V_GaH_2 near the interface of amorphous Al2O3 on amorphous InGaZnO4, 2.2 Å into the amorphous InGaZnO4 from interface 1
functional: DFT-HSE06
remark: one site in one model; includes a wider rearrangement of the stack; not checked against measurements
Eb (positive = bound) vs. 2 isolated interstitial H atoms 4.7 Å into a-InGaZnO4, EF at midgap of a-InGaZnO4: -0.31 eV